Simulation summary

Task: estimate the MACE-MPA-0 (machine-learned potential) result for AgCoO2 (silver cobaltite) in P4/mmm (remark: not the ground state; doubtful: it relaxed to a cell whose proportions differ from the given one's by over 8%).
Answer: minimum optical phonon frequency ω_min at the Γ point (imaginary modes negative) 63.72 1/cm

Task: estimate the PBE result for intermetallic WNb2 in P-3m1 ((0001)-plane biaxial strain: -0.5%).
Answer: minimum optical phonon frequency ω_min at the Γ point (imaginary modes negative) 148.1 1/cm

Q: What does PBE give for a two-dimensional crystal of GeS (germanium(II) sulfide) (-0.75% uniaxial strain along the shortest lattice vector)?
A: The minimum optical phonon frequency ω_min at the Γ point (imaginary modes negative) is 88.70 1/cm.

Task: estimate the EAM (force field) result for intermetallic CoAl2 in P-3m1 (remark: doubtful: it relaxed to a cell whose proportions differ from the given one's by over 8%).
Answer: minimum optical phonon frequency ω_min at the Γ point (imaginary modes negative) 124.8 1/cm

Task: estimate the PBEsol result for AlH3 in R-3c (+2% uniaxial strain along [0001]).
Answer: minimum optical phonon frequency ω_min at the Γ point (imaginary modes negative) 281.4 1/cm

Task: estimate the GFN1-xTB (tight binding) result for SnSi5 in P2/m.
Answer: minimum optical phonon frequency ω_min at the Γ point (imaginary modes negative) 42.36 1/cm

Q: What does PBE give for Nb2C (niobium hemicarbide) in P-3m1?
A: The minimum optical phonon frequency ω_min at the Γ point (imaginary modes negative) is 146.8 1/cm.

Task: estimate the BLYP result for CdPbS2 (cadmium lead sulfide) in P-4m2.
Answer: minimum optical phonon frequency ω_min at the Γ point (imaginary modes negative) 47.19 1/cm

Task: estimate the PET-MAD-S 1.6 (machine-learned potential) result for GeGa2Te4 in I-4m2.
Answer: minimum optical phonon frequency ω_min at the Γ point (imaginary modes negative) -105.8 1/cm

Task: estimate the PBEsol result for BiSb (bismuth antimonide) in R3m.
Answer: minimum optical phonon frequency ω_min at the Γ point (imaginary modes negative) 89.28 1/cm

Q: What does PBE give for Ba2SnTiO6 (barium tin titanium oxide) in P4mm?
A: The minimum optical phonon frequency ω_min at the Γ point (imaginary modes negative) is 87.90 1/cm, the one-third of the trace of the high-frequency dielectric tensor is 5.077, the n_avg (long-wavelength limit, mean over directions) is 2.253 and the Δn (ne − no) is -0.078.

Q: What does PET-OMAD-S (machine-learned potential) give for Mg2PtHg in P63/mmc?
A: The minimum optical phonon frequency ω_min at the Γ point (imaginary modes negative) is -26.50 1/cm.